First-principles data

Compound, Space group, Functional, Result
BaYScO4, Pnma, r2SCAN, occupation n_2p per O atom 5.1; band center ε_2p − E_VBM of occupied O states -1.64 eV
NpRh2Ge2, I4/mmm, r2SCAN, occupation n_6d per Np atom 2.3; barycentre of the filled part of the Np 6d band referenced to the Fermi energy -3.22 eV; occupation n_5f per Np atom 4.1; barycentre of the filled part of the Np 5f band referenced to the Fermi energy -0.95 eV; occupation n_4d per Rh atom 8.3; barycentre of the filled part of the Rh 4d band referenced to the Fermi energy -3.10 eV
Ho5Pd2In4, Pbam, r2SCAN, occupation n_5d per Ho atom 2.1; barycentre of the filled part of the Ho 5d band referenced to the Fermi energy -2.26 eV; occupation n_4d per Pd atom 9.2; barycentre of the filled part of the Pd 4d band referenced to the Fermi energy -3.73 eV; occupation n_5s per In atom 1.1; barycentre of the filled part of the In 5s band referenced to the Fermi energy -5.84 eV
GdAgTl, P-6m2, r2SCAN, occupation n_6s per Tl atom 1.4; barycentre of the filled part of the Tl 6s band referenced to the Fermi energy -6.99 eV; occupation n_6p per Tl atom 2.5; barycentre of the filled part of the Tl 6p band referenced to the Fermi energy -2.03 eV